DFT results

At the r2SCAN+D4 level, LaSiC₆ (P6/mmm) (orbitals: C La Si) shows a monolayer ionization potential of 3.34 eV, a vacuum potential step across an isolated monolayer of 0.00 eV, a theoretical bulk-to-monolayer band-gap widening of 0.00 eV, a net magnetic moment per unit area of a freestanding monolayer of 0 μB per nm² and a layer exfoliation energy of 25.7 meV/Å^2.
According to vdW-DF3-opt2, Sr6Pb12(OH)4S15Br2 (C2/m) has a monolayer ionization potential of 3.85 eV, a vacuum potential step across an isolated monolayer of 0.00 eV, a theoretical bulk-to-monolayer band-gap widening of 0.04 eV, a net magnetic moment per unit area of a freestanding monolayer of 0 μB per nm² and a layer exfoliation energy of 18.3 meV/Å^2.